PBEsol ΔSCF on HSE06 geometries gives an O atom (bonded to 3 Si at 1.76 to 1.81 Å; 4.7 Å from the defect's centre; 5.7 Å into the amorphous SiO2 from the other interface) at an O vacancy (charge +2; 3.0 Å into the amorphous SiO2 from the interface) in a stack of amorphous SiO₂ film on amorphous InGaZnO₄ (remark: atoms' shifts narrowly missed their lab check; one small model of the interface; includes a wider rearrangement of the stack; atoms move off their sites; includes this model's interface dipole) a screening contribution to the O 1s binding-energy shift with respect to the average inside the a-InGaZnO₄ without the defect of 1.45 eV.

r2SCAN ΔSCF on r2SCAN+rVV10 geometries gives a surface O atom (bonded to H and Zn, and to Zn of the adsorbate; 0.6 Å above the adsorbate-free surface's top heavy atom) beside the adsorbed product of the step O-H* + ZnMe2 → O-ZnMe* + CH4 on (0001)-oriented wurtzite-phase ZnO, surface-hydroxylated to 5.6 bridging OH groups/nm² (surface concentration Γ = 0.92 nm⁻²) (remark: its lab check passed, but had no case like this; the slab has an unscreened polarization field; the product may have lower forms) an O 1s XPS shift due to final-state effects, measured from the substrate's own peak of 1.15 eV.

PBEsol ΔSCF on HSE06 geometries predicts that an O atom (bonded to 4 Al at 1.84 to 2.20 Å; 4.3 Å from the defect's centre; 3.1 Å into the amorphous Al2O3 from the interface at the Si face (0001) of 4H-SiC) at an O vacancy (charge +2; 5.3 Å into the amorphous Al2O3 from the interface at the C face (000-1) of 4H-SiC) in a stack of Al2O3 on 4H-SiC(0001) (remark: atoms' shifts narrowly missed their lab check; one small model of the interface; includes a wider rearrangement of the stack) has an O 1s ΔBE, final-state part (with defect minus without, same atom) of -0.24 eV.

PBEsol ΔSCF on HSE06 geometries gives an O atom (bonded to 2 Ga at 1.79 to 1.93 Å and 1 In at 2.15 Å; 4.6 Å from the defect's centre; 4.6 Å into the amorphous InGa3Zn2O8 from the interface) at an O vacancy (charge 0; 6.5 Å into the amorphous InGa3Zn2O8 from the interface) in a stack of amorphous Al2O3 on amorphous InGa3Zn2O8 (remark: atoms' shifts narrowly missed their lab check; one small model of the interface) a screening contribution to the O 1s binding-energy shift with respect to the average inside the a-InGa₃Zn₂O₈ without the defect of 0.08 eV.